formula; space group; theory; remark; mixing energy relative to KCuMoN₂ and NaCuMoN₂ in the P-4m2 structure [meV per atom]
Cu₄KMo₄N₈Na₃; I-4m2, No. 119; DFT (PBE); doubtful: the cell and its end members may not have kept one structure; 8.126